| Crystal | Symmetry | Method | Remark | Energy relative to the P4/mbm phase [meV atom⁻¹] |
|---|---|---|---|---|
| Sr2ZrSnO6 | I4/m | r2SCAN | - | -9.60 |
| cubic perovskite HfO3Sr | - | MS2 | doubtful: it includes the strain energy of another functional's geometry | 18.22 |
| L12 AlPt3 | - | r2SCAN | doubtful: it includes the strain energy of another functional's geometry | 15.42 |
| Sr2MgWO6 | I4/m | TPSS | doubtful: it includes the strain energy of another functional's geometry | -180.9 |